{"compound": "HoIr3O6", "space_group": "C2/m", "system": "temperature: 300", "method": "Boltzmann equation in PET-OMat, on a structure that the potential relaxed and DFT didn't", "mean lattice thermal conductivity κL at 300 K (BTE, machine learning potential) [W/mK]": 24.42, "phonon thermal conductivity in the direction of highest conductivity at 300 K from Boltzmann transport calculations with an ML potential [W/mK]": 38.00, "phonon thermal conductivity κph in the direction where it is lowest, from the Boltzmann equation with an ML potential at 300 K [W/mK]": 6.00, "ratio of maximum to minimum directional lattice thermal conductivity at 300 K from the Boltzmann transport equation with a machine learning interatomic potential": 6.34, "orientation-averaged phonon thermal conductivity at 300 K excluding phonon-isotope scattering (BTE with MLIP force constants) [W/mK]": 24.72, "average phonon linewidth as a percentage of frequency at 300 K from a BTE calculation with a machine learning potential (MLP) [%]": 0.68}
{"compound": "Ca4YScN4", "space_group": "P-3m1", "method": "r²SCAN", "atomic volume [Å3/atom]": 19}